{"formula": "Ba2Mn2O5", "sg": "Pbam", "xc": "r²SCAN+U", "mean phonon frequency (Ba) [cm-1]": 118, "mean phonon frequency (Mn) [cm-1]": 274, "mean phonon frequency (O) [cm-1]": 366}
{"formula": "Ba₂MgReN₄", "sg": "P2₁/m", "xc": "DFT (r2SCAN)", "mean phonon frequency (Ba) [cm-1]": 100, "mean phonon frequency (Mg) [cm-1]": 303, "mean phonon frequency (Re) [cm-1]": 190, "mean phonon frequency (N) [cm-1]": 440}
{"formula": "euclase (BeAlSiO₄(OH))", "xc": "DFT (r2SCAN)", "mean phonon frequency (Be) [cm-1]": 677, "mean phonon frequency (Al) [cm-1]": 425, "mean phonon frequency (H) [cm-1]": 1689, "mean phonon frequency (Si) [cm-1]": 601, "mean phonon frequency (O) [cm-1]": 546}
{"formula": "V₂O₄F", "sg": "Cc", "xc": "r²SCAN+U", "mean phonon frequency (V) [cm-1]": 363, "mean phonon frequency (O) [cm-1]": 433, "mean phonon frequency (F) [cm-1]": 310}